DFT results

SrPdF$_6$ in R$\bar{3}$m, no. 166, (11$\bar{2}$0) slab, 7.3 Å film / TASK / ionization potential: 8.9 eV
LaYS$_2$ in R$\bar{3}$m, no. 166, (11$\bar{2}$0) slab, 5.9 Å film / r2SCAN / surface energy: 1.1 J/m²
TeSe$_2$ in R$\bar{3}$m, no. 166, 2D slab, 3 layers / optPBE-vdW / cleavage energy: 0.3 J/m²
RbAgH2Br4 in I222, (010) surface, 12.1 Å film / HISS / ionization potential: 7.2 eV
BaPd2Al5 in Immm / r2SCAN / density of states within about 0.2 eV of the Fermi level: 0.310 states/eV per atom
Cu$_2$MnZrS$_4$ in Fmm2, no. 42, Mg on the Cu site, 1 in 8 / PBEsol / lattice constant a: 7.638 Å / lattice constant b: 7.641 Å / lattice constant c: 10.59 Å / mean distance from the doped site to its 4 nearest neighbours: 2.452 Å / change in volume per atom: -0.498 %
SrRu$_2$SiP in I4mm, no. 107 / HSEsol / density of states within about 0.4 eV of the Fermi level: 0.327 states/eV per atom
NbSn2S6, sheet / vdW-DF3-opt1 / density of states within about 0.4 eV of the Fermi level: 0.283 states/eV per atom
Ti$_2$Ag in I4/mmm, no. 139, Y on the Ti site, 1 in 18 / r2SCAN+SOC / density of states within about 0.4 eV of the Fermi level: 0.672 states/eV per atom
Ga$_3$N$_2$P in R3, no. 146, In on the Ga site (next to 3 N and 1 P), 1 in 24 / optB88-vdW / computed gap between filled and empty levels: 0.156 eV
Pb$_3$O$_4$ in Pbam, no. 55, Cu on the Pb site (site 2 of 2), 1 in 12 / HSE06 / substitution energy: 1.1 eV
Gd$_2$Sn$_2$O$_7$ in Fd$\bar{3}$m, no. 227, Sr on the Gd site, 1 in 8 / PBEsol / lattice constant a: 10.48 Å / mean distance from the doped site to its 8 nearest neighbours: 2.567 Å / change in volume per atom: 0.872 %
Mo4S2Se3Te3 in P1 / LDA / computed widest gap near the Fermi level: 0.680 eV / computed gap between filled and empty levels: 0.680 eV
GaAl4PAs4 in Cm / PBEsol / volume: 22 Å³ per atom
MgAl$_2$Se$_4$ in P$\bar{4}$2m, no. 111, neutral Al-on-Mg antisite defect, 28-atom cell / B1WC (remark: doubtful) / net spin moment of the cell: 0.250 μB / largest spin moment on one atom: 0.005 μB
AsO2 in Pnma, sheet, 1 layer / LDA / computed smallest direct gap: 3.467 eV